Simulation summary

We ran HSE06 on TaVP2O10 (space group P4mm) (at 2 GPa) and found that its volumetric strain is -2.778 %.